Compound & Symmetry & System & Method & V$_d$ (with SOC) \\
\hline
α-lead fluoride & #62 & gap: HSE06, wavelength: 589, thickness: 500 & an independent-particle absorption spectrum with spin-orbit coupling (PBE, with HSE06's shift) & 29.9 \\
orthorhombic Be$_2$Mg$_3$Te$_5$ & #36 & gap: HSE06, wavelength: 589, thickness: 500 & an independent-particle absorption spectrum with spin-orbit coupling (PBE, with HSE06's shift) & 12.5 \\
NaLuO2 & I41/amd & gap: HSE06, wavelength: 589, thickness: 500 & an independent-particle absorption spectrum with spin-orbit coupling (PBE, with HSE06's shift) & 44.9 \\